DFT results

Formula  Symmetry  Functional  Atomic volume [Å³/atom]
SrCaGe4O10  P1  MACE-MPA-0 (machine-learned potential)  12
SbTe  Fm-3m  HSE  30